First-principles data

At the PBEsol level, CrMn3Ni2 (Amm2) (remark: doubtful: the cell and its end members may not have kept one structure) shows an energy of mixing from CrNi5 and CrMn5 in the Amm2 structure of -0.255 meV/atom.
According to PBEsol, CrMnNi4 (Amm2) (remark: doubtful: the cell and its end members may not have kept one structure) has an energy of mixing from CrNi5 and CrMn5 in the Amm2 structure of -1.053 meV/atom.